Simulation summary

[PBEsol ΔSCF on r2SCAN+rVV10 geometries] GaN(10-10) (clean surface), surface Ga atom (bonded to 3 N, and to O of the adsorbate; level with the adsorbate-free surface's top heavy atom; Ga-N 1.91 to 1.98 Å, Ga-adsorbate O 1.87 Å) beside reacted hexafluoroacetylacetone (enol) (split into C5HF6O2 (on Ga and N) and H (on N)), coverage 1.01 per nm² (remark: its lab check passed, but had no case like this; its calibration, in a metal, may not carry over; other products may be lower): EB(Ga 2p3/2) (adsorbate-free surface E_vac = 0, calibrated to one experimental line) = 1122.20 eV
[r2SCAN-D4//ωB97X-D3(BJ)] bimolecular gas-phase exchange SiH2ClCH3 + SiH4 → SiH3Cl + SiH3CH3 (remark: not checked against measurements): ΔH of reaction at 298 K = 12.0 kJ mol⁻¹
[optB86b-vdW on r2SCAN geometries] orthorhombic titanium monosilicide (No. 62), Mg-on-Ti substitution (Mg(Ti)), rich limits set by the pure elements or spontaneous vacancies, ignoring other compounds (remark: not checked against measurements): solution energy of Mg under Ti-rich conditions, relative to bulk Mg = 2.31 eV, solution energy of Mg under Si-rich conditions, relative to bulk Mg = 0.77 eV
[DFT (r2SCAN)] Ru (P63/mmc), Ni-O pair (Ni on Ru's site and interstitial O), 96-site supercell, 1.79 Å apart, sharing no host neighbours, O beside 3 Ru (remark: not checked against measurements): pair binding energy (positive when binding is favorable) = 0.387 eV